Computed values

ordered In0.5Ga0.5P0.25As0.75 (space group #160) by optB88-vdW -> atomic volume 26.3 Å³/atom